Simulation summary

When dicobalt boride (I4/mcm) is calculated with r2SCAN, the calculated energy gap is 0.00 eV. Measurements on it find a band gap of 0 eV (a metal, no gap).
When PdTa12Mo11O48 (Fmm2) is calculated with r2SCAN+U, the formation energy per atom is -2.63 eV/atom.